Calculated properties

Compound; Case; Functional; Remark; Result
Pbam Ca2SnO4(010) grown on Imma Zn2SnO4(001) [spinel (100)]; -; r2SCAN+rVV10 with HSE06 band edges; -; "valence offset (film less substrate) -1.26 eV; conduction offset (film less substrate) 0.40 eV"
substitutional Sb at the Al(001)/Ge(001) interface, on the Ge site; 1.55×10¹⁴ atoms/cm²; r²SCAN; "an idealized interface; this method failed its lab check"; shift of the electron barrier (doped less clean) -0.02 eV